Calculated properties

r2SCAN meta-GGA gives BaMg2Ga4Al (R-3m) a real permittivity ε′ at 633 nm of -14 and an ε″(633 nm) of 24.
r2SCAN meta-GGA gives Ba4Zn3 (R-3m) a mean net atomic charge of Ba from Bader analysis of 0.97 e and a mean net atomic charge of Zn from Bader analysis of -1.30 e.
r2SCAN+rVV10 shifted to the HSE06 gap predicts that Bi3Te4O10Cl5 (C2/m) has an optical absorption edge at 1 μm⁻¹ (direct transitions only) of 3.91 eV, a theoretical absorption onset energy minus bandgap of 0.41 eV, an optical absorption edge at 10 μm⁻¹ (direct transitions only) of 4.20 eV, a direct optical absorption coefficient α at λ = 589 nm of 0.00 per μm and a theoretical maximum power conversion efficiency of a 0.5 μm thick solar cell from direct absorption of 0.2 %.
r2SCAN meta-GGA predicts that Zn2FeV3O8 (R-3m) has a paramagnetic Curie temperature θp of -266 K.
r2SCAN+rVV10 predicts that KNdGeS4 (P21) has a magnitude of CQ(Ge) of 14.4 MHz and a highest-frequency Ge NQR line of 2.33 MHz.
r2SCAN meta-GGA gives Dy2FeC4 (Ibam) a ρλ along the worst axis of 641 ×10⁻¹⁶ Ω m².
r2SCAN+rVV10 gives BaYAlTe4 (P21/m) a band gap pressure coefficient of -84.3 meV/GPa, a theoretical derivative of the band gap with respect to ln V of 2.59 eV, a theoretical volume deformation potential of the minimum direct band gap of 0.70 eV and a B of 30.7 GPa.
r2SCAN meta-GGA predicts that CaSi(BO3)2 (R-3) has an electron eff. mass (ab plane) of 2.0 m_0 and an electron effective mass along the c axis of 2.7 m_0.